Calculated properties

GaAs, (Zn_{Ga}–N_{As}) defect complex, charge state -1; r²SCAN; average partial charge from Bader analysis of 3 gallium atoms 2.5 Å away from the defect center 0.89 e; average partial charge from Bader analysis of 3 arsenic atoms 3.2 Å away from the defect center -0.68 e; average partial charge from Bader analysis of 5 arsenic atoms 4.0 Å away from the defect center -0.68 e; average partial charge from Bader analysis of 5 gallium atoms 4.3 Å away from the defect center 0.65 e; average partial charge from Bader analysis of 3 arsenic atoms 4.7 Å away from the defect center -0.68 e